Calculated properties

wurtzite AlN (P63mc), Sc on Al's site next to a vacancy of N, charge -2, spin 1/2, about C1 symmetry, nucleus: Al with 3 N at 1.95 to 1.98 Å, 2.77 Å from the atom with the most spin
functional: r2SCAN on HSE06 geometries
remark: the isotropic part lacks core polarization
²⁷Al Fermi contact coupling A_iso: 335 MHz
b(²⁷Al) = (A∥ − A_iso)/2: 19.0 MHz

α-Al2O3 (R-3c, No. 167), Cr substituting for Al, charge -2, spin 5/2, about C3 symmetry, nucleus: Al with 6 O at 1.83 to 1.99 Å, 3.24 Å from the atom with the most spin, mean of 3 alike
functional: DD-PBE0 on HSE06 geometries
remark: the isotropic part lacks core polarization
²⁷Al Fermi contact coupling A_iso: 2.05 MHz
b(²⁷Al) = (A∥ − A_iso)/2: 0.59 MHz